{"formula": "Zr2AgZn6", "sg": "P6/mmm, no. 191", "xc": "DFT (r2SCAN)", "atomic volume [Å³/atom]": 16.5}